Compound	Space group	Case	Method	Remark	Result
gaseous Zr(CF3)Cl3	-	name: trichloro(trifluoromethyl)zirconium	B2GP-PLYP-D3(BJ)//ωB97X-D3(BJ)	not checked against measurements	VIE 11.12 eV; adiabatic ionization energy (AIE) including structural rearrangement of the cation 9.54 eV; vertical electron affinity 1.42 eV; EA (adiabatic) 1.96 eV; VDE of the anion 2.47 eV
an SnS-type monolayer of SnS	-	at +4% biaxial strain, in a form with no polar shift, on the polar form's lattice	r2SCAN+rVV10	not checked against measurements	energy difference ΔE relative to the polar phase 252.01 meV per 4-atom cell
Y(SiH$_3$)Cl⁻ formation by electron attachment to gas-phase Y(SiH$_3$)Cl$_2$ with loss of a neutral chlorine atom	-	-	ωB97M-V//ωB97X-D3(BJ)	not checked against measurements	thermochemical onset at 0 K 3.89 eV
α-quartz SiO$_2$	No. 154	complex formed by a C dopant on a Si site and Cu in an interstitial position, charge +2, spin 1/2, about C1 symmetry, nucleus: O with 2 Si at 1.62 to 1.64 Å, 2.49 Å from the atom with the most spin	HSE06	-	isotropic ¹⁷O HFCC -6.58 MHz; A$_{dip}$(¹⁷O) (A∥ = A$_{iso}$ + 2A_dip) -1.81 MHz; ¹⁷O quadrupole coupling constant -4.90 MHz; EFG asymmetry (V$_{xx}$ − V$_{yy}$)/V$_{zz}$ 0.71; spin-up minus spin-down electron count in the atom's Voronoi cell 0.007 electrons; PAW-sphere s spin population of the atom 0.001 electrons
zinc-blende GaAs	F-43m	Ti on Ga's site, charge +1, no free-carrier scattering, 1e20 defects/cm³	r2SCAN + T-matrix and Boltzmann transport	this method missed its lab check on dopants that give free carriers	average mass-only phonon-defect scattering rate at 0.5 THz 0.0011 ns⁻¹; average mass-only phonon-defect scattering rate at 1 THz 0.020 ns⁻¹; average mass-only phonon-defect scattering rate at 1.5 THz 0.15 ns⁻¹; average mass-only phonon-defect scattering rate at 2 THz 1.0 ns⁻¹; average mass-only phonon-defect scattering rate at 3 THz 5.4 ns⁻¹; average mass-only phonon-defect scattering rate at 4 THz 0.88 ns⁻¹
gas-phase dissociative ionization e⁻ + BEtCl → BCl⁺ + C2H5 + 2 e⁻	-	-	r2SCAN-D4//ωB97X-D3(BJ)	not checked against measurements	thermochemical onset at 0 K 12.36 eV
fluorosilicate glass (SiOF) with 7 atomic percent fluorine (model composition Si$_{36}$F$_8$O$_{68}$)	-	reaction Si-F + H2O → Si-OH + HF of one molecule with one Si-F bond, mean from a sample of 3 typical bonds	r2SCAN on r2SCAN+rVV10 geometries	barely checked against measurements; the glass is a bond-switching model; probably about 0.2 eV too low, to judge by coupled cluster on molecules	transition state energy E$_{TS}$ (referenced to the free gas and pristine glass) 1.07 eV; transition-state energy above the molecule's lowest state beside the bond 1.23 eV
gas-phase reaction of IrCl(CO)$_2$ with SiH$_4$ giving the oxidative-addition product IrH(SiH$_3$)Cl(CO)$_2$	-	-	ωB97X-D3(BJ)	-	Hirshfeld atomic charge q(Ir) in the product 0.04 e
V_O–N complex near the a-SiO$_2$/a-InGaZnO$_4$ interface, model 2	-	1.8 Å into the a-SiO$_2$ from interface 2	HSE06	one site in one model	net spin moment of the cell at charge +1 0.00 μ_B; d$_{min}$ of the N atom (bond to O, q = +1) 1.502 Å; q$_{IAO}$(N), charge state +1 -0.67 e
cubic MgO	No. 225	complex formed by H in an interstitial position and H in an interstitial position, charge +1, spin 1/2, about D2h symmetry	r2SCAN on HSE06 geometries	this charge is never the stable one	total hydrogen spin population 0.40 electrons; total magnesium spin population 0.06 electrons; total oxygen spin population 0.53 electrons
polar orthorhombic (Pca21) ZrO2 with N on 3.12% of the anion sites and F on 3.12% of the anion sites	-	stress-free, Zr32O60N2F2 cell, single domain, axis 1 the long one and 3 along the polarization as counted from fluorite	HSE06	not checked against measurements	piezoelectric charge constant d33 -1.0 pm/V; piezoelectric charge constant d31 -4.1 pm/V; piezoelectric charge constant d32 -2.4 pm/V; piezoelectric charge constant d15 -4.0 pm/V; piezoelectric charge constant d24 6.7 pm/V; effective piezoelectric coefficient d33,f of a clamped film along c -2.82 pm/V
bare tungsten(110)	-	reaction MoCl5 → MoCl4* + Cl* at a full inhibitor layer of benzaldehyde (bound by benzaldehyde → C7H5O* + ½ H2; 2.0 per nm²), surface cell area 1.48 nm², p = 10 Pa	transition-state theory on rev-vdW-DF2//r2SCAN+rVV10	not checked against measurements; an unconfirmed saddle; other bonds change too; the inhibitors move aside, over an unknown barrier; with estimated vibrations	log10 of the first-order rate constant for reaction of the adsorbed species, in s⁻¹, at 400 °C 4.5
perovskite-type SrTiO$_3$ in which hafnium replaces 1 of the titanium atoms in 4 formula units	-	(001)-oriented film under +1% biaxial strain, space group P1, pseudocubic setting with a ≤ b	r2SCAN+rVV10	not checked against measurements; for one orientation of the dopants	cell length a 3.985 Å; b-axis length 3.985 Å; lattice parameter c 3.931 Å; volume per formula unit 62.43 Å3; average cation–anion–cation bond angle between linked octahedra 166.6 degrees; maximum absolute deviation of the lattice angles α, β, γ from 90° 0.1 degrees
clean CoSi$_2$(111) surface with Si–Co–Si trilayer termination	-	Cl atom (in CH3Cl2Si; bonded to Si) of reacted SiMeCl3 (split into CH3Cl2Si (on Co and Si) and Cl (on Co and Si)), adsorbed at an areal density of 0.91/nm²	RPBE ΔSCF on r2SCAN+rVV10 geometries	its lab check passed, but had no case like this; other products may be lower	Cl 2p3/2 BE (vs. E$_F$, one-point calibration to experiment) 198.83 eV
hydroxylated (0001) surface of α-Al$_2$O$_3$ at a bridging OH coverage of 15.3 nm⁻²	-	band of the O-H stretch of hydrogen-bonded OH bonded to two Al and Hf (2 modes per cell) at the reacting site after the step O-H* + HfI4 → O-HfI3* + HI, supercell cross-section 1.4 nm²	PBEsol	not checked against measurements; the product may have lower forms	IR intensity per cell with the field normal to the surface 16 km/mol
a-InGaO (In:Ga = 1:5)	-	O atom (bonded to 3 Ga at 1.89 to 1.91 Å) (the lower in coupling of 2 such), defect-free quenched configuration #1	HSE06 on r2SCAN geometries	such values missed their lab check; a learned potential made the glass	oxygen-17 quadrupolar coupling C_Q 4.68 MHz
one Zn atom on free-standing pristine hexagonal bilayer SiO2	-	-	HSE06+rVV10 on r2SCAN+rVV10 geometries	the same calculation in r2SCAN+rVV10 missed its lab check	E$_{bind}$ at the most favourable binding site, free-atom reference, positive when bound 0.12 eV; energy at the penetration transition state, referenced to the free atom 0.97 eV
gas-phase electron-impact dissociative ionization Ru(CO)$_2$(PF$_3$) + e⁻ → CO⁺ + Ru(CO)(PF$_3$) + 2e⁻	-	-	r2SCAN-D4//ωB97X-D3(BJ)	not checked against measurements; a ground state's spin is unsure	thermochemical onset at 0 K 15.79 eV
gas-phase dissociative electron attachment e⁻ + BMe3(NCMe) → BMe2(NCMe) + CH3⁻	-	NCMe: acetonitrile	ωB97M-V//ωB97X-D3(BJ)	not checked against measurements	thermochemical onset at 0 K 2.63 eV
neutral C atom interacting with a neutral N atom in vacuum	-	lowest-energy electronic solution found, classical scattering integral over the repulsive part of the pair potential, energy as E$_{CM}$	scalar-relativistic PBE0	not checked against measurements	transport cross section at 100 eV 1.13 Å²; transport cross section at 300 eV 0.579 Å²; transport cross section at 1000 eV 0.204 Å²; transport cross section at 3000 eV 0.0664 Å²
melt-quenched amorphous InGaZnO$_4$ (quench rate 270 K/ps)	-	O atom (bonded to 2 In and 1 Zn; to 3 In and 1 Zn without the defect; 3.87 Å from the defect) at interstitial H (charge -1; as a hydroxyl; nearest metals Ga at 2.5 Å, Ga at 2.6 Å, Zn at 2.6 Å, In at 2.7 Å and Ga at 2.8 Å)	r²SCAN	not checked against measurements; a learned potential made the glass; it may ionize in a larger cell; metals trap two of the electrons, and in HSE06 such forms are almost never as stable as charge +1; includes a lasting rearrangement of the glass; without the cell's charged background, about 0.2 eV higher per unit of positive charge; with the core hole its sign may differ	initial-state O 1s binding energy relative to the average for oxygen in the defect-free film -0.13 eV; O 1s binding energy shift in the initial-state approximation, relative to the same atom without the defect -0.03 eV
bare Cu(111)	-	reaction HfCl4 → HfCl3* + Cl* at a full inhibitor layer of methanesulfonic acid (bound by MeSO3H → CH3SO3* + ½ H2; 5.4 per nm²), 1.48 nm² cell	r2SCAN+rVV10	not checked against measurements; an inhibitor lifts off the surface, over an unknown barrier; from a constrained structure, not a true saddle; includes a rearrangement of the surface; the inhibitors move aside, over an unknown barrier; the reference layer relaxed to a lower form; the top may be a constrained point on the way into the layer	E$_{TS}$ − E(separated reactants) -0.61 eV; increase in TS energy caused by the inhibitor, relative to the uninhibited surface, each at its best site 0.50 eV
the reaction SiCl2CH3* → SiClCH3* + Cl* on Si-terminated PtSi(011) (axes b < a < c)	-	-	RPBE//rev-vdW-DF2	-	transition-state energy relative to the adsorbed reactant 0.73 eV
gaseous CF2CO	-	10 Pa in 100 Pa N$_2$	unimolecular rate theory on CCSD(T)//PBE0-D3(BJ)	the same calculation in ωB97M-V missed its lab check on main-group rates; faster routes may be missing	upper-limit log10 k$_{tot}$ (k$_{tot}$ in s⁻¹), single-step unimolecular dissociation, all channels, 100 °C 7.0; upper-limit log10 k$_{tot}$ (k$_{tot}$ in s⁻¹), single-step unimolecular dissociation, all channels, 200 °C 6.9; upper-limit log10 k$_{tot}$ (k$_{tot}$ in s⁻¹), single-step unimolecular dissociation, all channels, 300 °C 6.9; upper-limit log10 k$_{tot}$ (k$_{tot}$ in s⁻¹), single-step unimolecular dissociation, all channels, 400 °C 6.8
a-HfO$_2$ slab with 6.7 surface OH per nm²	-	pyridine adsorbed, simulation cell cross-section 1.19 nm²	r2SCAN+rVV10	one patch of a glass that a learned potential made	adsorption-induced change in cell dipole moment, positive with the positive end outward 0.26 e Å; zero-point energy correction to the adsorption energy 0.06 eV; entropy of adsorption in the harmonic approximation at 250 °C and 1 bar -169 J/(mol K)
surface reaction CH$_4$* → CH$_3$* + H* on the Al-terminated γ-TiAl(110) surface	-	-	RPBE//rev-vdW-DF2	-	transition-state energy relative to the adsorbed reactant 1.77 eV; E$_a$,app (from the gas-phase reactant) 1.81 eV
Li-Al co-doped wurtzite ZnO with 8.33% Li and 8.33% Al on the cation sites	-	zero stress, one Zn$_{40}$Li$_4$Al$_4$O$_{48}$ special quasirandom structure (SQS)	PBEsol	the same calculation in HSE06 missed its lab check	calculated band gap E$_g$ (counting any defect levels) 0.81 eV
amorphous SiOCN with 11% H (modelled as Si40O40N18C10H14)	-	reaction Si-C + H2 → Si-H + H-C of one molecule with one Si-C bond, at one 1.98 Å bond picked for a low transition state, with the attacked Si bonded to 2 O, 1 N and 1 C, and the leaving C to 2 H and 2 Si at angles of 97°, 109° and 140° to the bond	r2SCAN+rVV10	this method missed its lab check on reaction energies; the glass is a bond-switching model	Gibbs free energy of reaction at 25 °C with each gas at 1 bar -1.46 eV; Gibbs free energy of reaction at 400 °C with each gas at 1 bar -1.00 eV; Gibbs free energy of reaction at 900 °C with each gas at 1 bar -0.38 eV
amorphous In$_2$O$_3$ (a-In$_2$O$_3$)	-	In atom (with a share of the trapped electrons; neighbours O at 2.07, 2.08 and 2.16 Å; nearest metal In at 3.05 Å; 1.76 Å from the defect) at an O vacancy (charge 0; the missing O was bonded to 4 In; nearest metals In at 1.8 Å, In at 2.2 Å, In at 2.9 Å, In at 3.0 Å and In at 3.1 Å)	r2SCAN ΔSCF	not checked against measurements; a learned potential made the glass; it may ionize in a larger cell; includes a lasting rearrangement of the glass	In 3d XPS binding energy shift vs. the mean over In atoms in the defect-free film -0.84 eV
O-deficient, Mg-doped monoclinic HfO$_2$ (P21/c), 3.12% of cation sites holding Mg and 1.56% of O sites empty for charge neutrality	-	in-plane lattice fixed to the polar phase's (001) plane at 0% biaxial strain, most stable orientation of this phase, one Hf$_{31}$MgO$_{63}$ special quasirandom structure	r2SCAN+rVV10	-	mean Bader charge on Mg atoms 1.77 e; mean Bader charge on Hf atoms 2.72 e; mean Bader charge on O atoms -1.37 e
a 3-layer stack of WSe2 in AbA BaB AbA stacking	-	sites lettered from the bottom, anions in capitals	HSE06 on r2SCAN+rVV10 geometries	not checked against measurements	contribution of layer 2 from the bottom to the conduction band minimum 49 %; contribution of layer 3 from the bottom to the conduction band minimum 25 %
orthorhombic Rh$_2$Si	No. 62	(101)-oriented surface, outer planes as cut: Rh/Rh/Rh/Si at depths of 0.0/0.2/0.4/0.7 Å, number 2 by rising energy of 2 such terminations, which differ deeper down, axes: 5.5 × 3.9 × 7.4 Å	rev-vdW-DF2	not checked against measurements	electron work function 4.99 eV